First-principles data

Compound  Space group  Case  Method  Electronic permittivity, as AMSET was given it
HgSe4  P3121  temperature: 600, bands: hse06, carriers: electrons, doping: 19  perturbation theory (r²SCAN)  11.1
kesterite ZnAg$_{2}$GeS$_{4}$  I$\bar{4}$  -  perturbation theory (r²SCAN)  6.5